Computed values

PET-OMAD-S (machine-learned potential) gives CaMgAgLa (Imm2) a highest Gamma-point phonon wavenumber of the calculated cell of 206.5 1/cm and a CaMg2La–CaAg2La mixing energy (Fm-3m endmembers as reference) of 28.11 meV atom⁻¹.
SevenNet-l3i5 (machine-learned potential) gives stannite copper zinc germanium sulfide (I-42m, no. 121) a highest Gamma-point phonon wavenumber of the calculated cell of 332.9 1/cm.
PBEsol gives AgPbCl3 (Pm) a highest Gamma-point phonon wavenumber of the calculated cell of 233.1 1/cm.
MACE-MPA-0 (machine-learned potential) predicts that Rb4TlBr5 (I4, no. 79) has a highest Gamma-point phonon wavenumber of the calculated cell of 84.85 1/cm.
PET-MAD-S 1.6 (machine-learned potential) predicts that HfAg (P4/nmm, no. 129) has a highest Gamma-point phonon wavenumber of the calculated cell of 161.3 1/cm.
PBEsol gives SrCaGaSbO6 (I-4, no. 82) a highest Gamma-point phonon wavenumber of the calculated cell of 752.0 1/cm.
r²SCAN+D3(BJ) predicts that Hg4Br3Cl3I2 (Fmm2, no. 42) has a highest Gamma-point phonon wavenumber of the calculated cell of 228.7 1/cm.
HSE06 predicts that MnTe (Cmc21) (+2.4% uniaxial strain along [100], other dimensions held) has a highest Gamma-point phonon wavenumber of the calculated cell of 183.6 1/cm, a maximum spin magnetic moment on a single atom of 4.638 Bohr magnetons, an energy difference ΔE with respect to the unstrained lattice of 3.370 meV atom⁻¹ and a longitudinal stress in uniaxial tension (+) or compression (−) of 1.377 GPa. As measured, unstrained MnTe (NiAs type, P63/mmc) has an ordered moment of 5 μB (for Mn).
PBEsol predicts that RbCsK3F5 (Cm, no. 8) has a highest Gamma-point phonon wavenumber of the calculated cell of 248.4 1/cm and a RbK4F5–RbCs4F5 mixing energy (C2/m endmembers as reference) of 12.18 meV atom⁻¹.
PET-OMAD-S (machine-learned potential) gives Mo2IrRh (P4/mmm, no. 123) a highest Gamma-point phonon wavenumber of the calculated cell of 213.8 1/cm and a MoIr–MoRh mixing energy (P4/mmm endmembers as reference) of -5.229 meV atom⁻¹.
r2SCAN gives Sr4SbAs (Cmcm, no. 63) a highest Gamma-point phonon wavenumber of the calculated cell of 163.7 1/cm and a Sr2Sb–Sr2As mixing energy (I4/mmm endmembers as reference) of 14.70 meV atom⁻¹.
PBEsol gives Si2GeO6 (Cc, no. 9) a highest Gamma-point phonon wavenumber of the calculated cell of 1119 1/cm and a SiO2–GeO2 mixing energy (C2/c endmembers as reference) of 9.724 meV atom⁻¹.
PET-MAD-S 1.6 (machine-learned potential) gives V3MoCu4Al4 (I4mm, no. 107) a highest Gamma-point phonon wavenumber of the calculated cell of 329.8 1/cm and a VCuAl–MoCuAl mixing energy (P4/nmm endmembers as reference) of -5.339 meV atom⁻¹.
HSE06+D3 gives ZnSe (zinc selenide) (P6222, no. 180) a highest Gamma-point phonon wavenumber of the calculated cell of 236.1 1/cm.
rVV10 predicts that K2ThIBr5 (Cm, no. 8) has a highest Gamma-point phonon wavenumber of the calculated cell of 171.1 1/cm and a K2ThI6–K2ThBr6 mixing energy (P-31m endmembers as reference) of 0.403 meV atom⁻¹.
PET-OMat-S (machine-learned potential) gives HfFe5 (P2/m) a highest Gamma-point phonon wavenumber of the calculated cell of 281.2 1/cm.